DFT results

* cubic diindium trioxide, substitutional aluminum on the indium site, charge +1, spin 1/2, on the In site with 6 O at a mean 2.19 Å, about C2 symmetry, nucleus: In with 6 O at 2.12 to 2.34 Å, 2.34 Å from the atom with the most spin, mean of 2 alike: PBEsol on HSE06 geometries (remark: the isotropic part lacks core polarization) A_iso(¹¹⁵In) -34.6 MHz, axial hyperfine parameter b for indium-115 (with A∥ = a + 2b) -1.38 MHz
* indium gallium zinc oxide (InGaZnO4) (space group P2/m, monoclinic), substitutional sulfur on the oxygen site, Ga and Zn ordered in rows, charge +1, spin 1/2, on the O site with 2 Ga and 2 Zn at a mean 2.03 Å, about Cs symmetry, nucleus: In with 6 O at 2.14 to 2.24 Å, 4.64 Å from the atom with the most spin, mean of 2 alike: PBEsol on HSE06 geometries (remark: this charge is never the stable one; the isotropic part lacks core polarization) A_iso(¹¹⁵In) -22.3 MHz, axial hyperfine parameter b for indium-115 (with A∥ = a + 2b) 0.85 MHz